Simulation summary

We ran B2GP-PLYP-D3(BJ)//ωB97X-D3(BJ) on ion-pair production in the gas phase (e + WCl₃ → WCl₂⁺ + Cl⁻ + e) (remark: not checked against measurements) and found that its thermodynamic threshold (T = 0 K) is 8.91 eV. When the gas-phase dissociative ionization e⁻ + Al(NMe2)2 → Al(NMe2)⁺ + NMe2 + 2 e⁻ is calculated with B2GP-PLYP-D3(BJ)//ωB97X-D3(BJ) (remark: not checked against measurements), the thermodynamic threshold (T = 0 K) is 9.80 eV. We ran CCSD(T)//ωB97X-D3(BJ) on ion-pair production in the gas phase (e + HfCl₂(OH)₂ → HfCl₂(OH)⁺ + OH⁻ + e) (remark: not checked against measurements) and found that its thermodynamic threshold (T = 0 K) is 11.35 eV. We ran ωB97M-V//ωB97X-D3(BJ) on dissociative electron attachment to gas-phase CHFCl yielding CHCl⁻ + F (remark: not checked against measurements) and found that its thermodynamic threshold (T = 0 K) is 3.63 eV.